DFT results

Within DFT (r2SCAN), Co4AlGe [Pmc21] is found to have a formation enthalpy of -0.09 eV atom⁻¹.
monoclinic NpNa5O4 [C2/m] was studied in DFT (r2SCAN), where its formation enthalpy equals -1.98 eV atom⁻¹.
Within DFT (r2SCAN), hexagonal In3Ni3Mg2 [P6_3/mcm] is found to have a formation enthalpy of -0.14 eV atom⁻¹.
Within r²SCAN+rVV10, triclinic C5H16NO5P [P-1] is found to have a formation enthalpy of -0.65 eV atom⁻¹.
monoclinic Cu3(PO4)2·H2O [C2/c] was studied in r²SCAN+U, where its formation enthalpy equals -1.65 eV atom⁻¹.
Within DFT (r2SCAN), Rh6CuAl5 [Cmmm] is found to have a formation enthalpy of -1.01 eV atom⁻¹.
tetragonal CuPd2Zr2 [P4/mbm] was studied in DFT (r2SCAN), where its formation enthalpy equals -0.43 eV atom⁻¹.
tetragonal AlGaAu2Sr [P4/nmm] was studied in DFT (r2SCAN), where its formation enthalpy equals -0.68 eV atom⁻¹.
cubic CdRuLa4 [F-43m] was studied in DFT (r2SCAN), where its formation enthalpy equals -0.33 eV atom⁻¹.
Within DFT (r2SCAN), FeNi3Pt2 [Fmmm] is found to have a formation enthalpy of -0.09 eV atom⁻¹.
tetragonal Au4MgY5 [P4/mmm] was studied in DFT (r2SCAN), where its formation enthalpy equals -0.76 eV atom⁻¹.
monoclinic CoMgCuF6 [C2/c] was studied in r²SCAN+U, where its formation enthalpy equals -2.63 eV atom⁻¹.
Within DFT (r2SCAN), tetragonal ZnIr4Rh5 [P4/mmm] is found to have a formation enthalpy of -0.08 eV atom⁻¹.
Within r²SCAN+rVV10, orthorhombic ULiRbS3 [Cmcm] is found to have a formation enthalpy of -1.72 eV atom⁻¹.
monoclinic C10H8CoN14 [C2/c] was studied in r²SCAN+rVV10, where its formation enthalpy equals 0.12 eV atom⁻¹.
tetragonal Sn3GaPt4Sr2 [P-4m2] was studied in DFT (r2SCAN), where its formation enthalpy equals -0.85 eV atom⁻¹.